Calculated properties

CsPbSe3 (space group P-1) by WC → theoretical minimum direct energy gap 0.659 eV
scandium monotelluride (ScTe) (space group P63/mmc), (0001)-plane biaxial strain: +0.8% by PBEsol (remark: without LO-TO splitting) → highest Γ-point phonon frequency 230 cm^-1
Ba2GaNbO6 (space group Fm-3m), (111)-plane biaxial strain: +3% by optB88-vdW → theoretical band gap 2.93 eV
CdIn4P4S (space group R3m) by PET-OMAD-S (machine-learned potential) → VRH shear modulus G 28.18 GPa, Hill Young's modulus EH 73.39 GPa, elastic constant C11 106.7 GPa, elastic constant C12 42.76 GPa, elastic constant C13 35.81 GPa, elastic constant C33 113.8 GPa